When the (101) surface of Sr8CrSn7O24 (P-1) is calculated with r²SCAN (remark: may be polar), the surface energy is 1.39 J/m².

When Al1 Ga1 Na2 Te4 (I-42m) is calculated with G0W0@r²SCAN (with r²SCAN's spin-orbit coupling added), the theoretical least direct gap by G0W0 with spin-orbit coupling is 1.97 eV and the theoretical excess of the least direct gap over the band gap by G0W0 with spin-orbit coupling is 0.20 eV.

When ScNb2Tc2 (R-3m) is calculated with r²SCAN, the volume is 16.7 Å³ per atom.

When Ca2 La2 Ni1 O8 (P2_1/c) is calculated with HSEsol, the theoretical band gap is 2.86 eV.

We ran HSE on Ba4 Cs3 K3 O12 Ta2 (F222) and found that its theoretical least direct gap is 3.58 eV.

When a neutral vacancy on the bismuth sublattice in Bi4 K5 S8 Se2 Tl1 (R-3m) is calculated with r²SCAN+rVV10, the change of the net moment by a vacancy is 1 μB.

We ran r²SCAN on Au1 Ca2 Pd1 (P4/mmm) and found that its density is 7.07 g/cm³, its energy above competing phases is 35 meV/atom, its cohesive energy is 3.67 eV/atom and its states at Fermi level is 0.42 per eV per atom.

When Ba4 N4 Ti1 (P-1) is calculated with r²SCANh, the theoretical least direct gap is 1.68 eV, the density is 5.71 g/cm³ and the energy above competing phases is 47 meV/atom.

We ran r²SCAN on O3 Ra1 Sn1 (P6_3/mmc) and found that its shear modulus is 62 GPa and its Young's modulus is 158 GPa.

We ran r²SCAN on As16 Ca7 Mn16 Zn1 (P3m1) and found that its largest atomic moment is 4.07 μB, its magnetisation is 0.00 T and its lead of parallel spins over the best other order is -314 meV per magnetic atom.

When Ba2BeSiO2N2 (Cmc21) is calculated with HSE, the theoretical band gap is 3.84 eV.

When Hg3 Mg1 Te4 (I-42m) is calculated with r²SCAN+rVV10, the volume is 34.4 Å³ per atom.

We ran r²SCAN+rVV10 on the (11-20) Cd4 S3 Te1 surface (R3m) and found that its ionization potential is 5.69 eV.

We ran r²SCAN on Cu1 Sb1 Sc1 (P3m1) and found that its density is 6.56 g/cm³, its energy above competing phases is 87 meV/atom, its cohesive energy is 4.15 eV/atom and its states at Fermi level is 0.43 per eV per atom.

We ran r²SCAN+rVV10 on the (310) Ag2 Sb1 Sm5 surface (I4/mcm) and found that its work function is 3.23 eV.

When FeCo7Cu2Te2 (P3m1) is calculated with r²SCAN, the volume is 15.1 Å³ per atom.

We ran r²SCAN+rVV10 on CaTe (P63/mmc) and found that its density is 4.33 g/cm³, its energy above competing phases is 21 meV/atom and its cohesive energy is 4.26 eV/atom. Experimentally, CaTe (B1, Fm-3m) has a density of 4.33 g/cm³. Experimentally, CaTe (Fm-3m) has a cohesive energy of 662 kJ/mol (heats of formation).

When Al4 Cu9 Sr1 (R3c) is calculated with r²SCAN, the density is 6.29 g/cm³, the energy above competing phases is 33 meV/atom, the cohesive energy is 3.88 eV/atom and the states at Fermi level is 0.41 per eV per atom.

When the (211) Mg1 Pt2 Ti1 surface (Pmmn) is calculated with r²SCAN, the work function is 4.31 eV.

We ran r²SCAN on the (010) As1 Rh2 Sn1 surface (P2_1/c) (remark: on (010), with the saddle 0.06 eV below the gas) and found that its barrier to splitting gaseous H2 in r2SCAN is 0 eV.

When the (10-17) surface of Ge2TeSe (R3m) is calculated with r²SCAN+rVV10, the surface energy is 0.38 J/m².

We ran HSE on TaVO5 (Pnma) and found that its theoretical least direct gap is 3.58 eV and its theoretical band gap with spin-orbit coupling is 3.54 eV.

We ran r²SCAN on the (11-28) surface of NaMoN2 (P63/mmc) (slab: large) and found that its adsorption energy of H by r2SCAN is -1.00 eV, its adsorption energy of OH by r2SCAN is -0.69 eV and its adsorption energy of H less that of OH by r2SCAN is -0.30 eV.

We ran HSE on a neutral O vacancy in BeAl2O4 (Pnma) and found that its change of the net moment by a vacancy is 0.00 μB.